Calculated properties

compound & symmetry & theory & remark & highest Γ-point phonon frequency [cm⁻¹] \\
\hline
rubidium gold bromide Rb2AuBr & #166 & DFT (PBEsol) & without LO-TO splitting & 89 \\